DFT results

formula & case & functional & remark & result \\
\hline
dissociation of adsorbed H₂ into 2 adsorbed H on Si-terminated NiSi₂(111) precovered with Si at 13.0 atoms/nm² & supercell area of 1.15 nm² & rev-vdW-DF2 & not checked against measurements & reaction energy at infinite separation of the adsorbed species -0.55 eV \\
α-cristobalite SiO2(101) with 4.9 single silanols per nm² & band of the O-H stretch of weakly hydrogen-bonded OH bonded to Hf and Si (one mode per cell) at the reacting site after the step O-HfBr3* + NH3 → O-HfBr2(NH2)* + HBr (earlier: HfBr4 binds at O-H and loses Br as HBr), 1.6 nm² cell & PBEsol & not checked against measurements; another conformer than in r2SCAN+rVV10; the product may have lower forms; rough, from few k-points & infrared intensity per cell, sum of the two in-plane polarizations 180 km/mol \\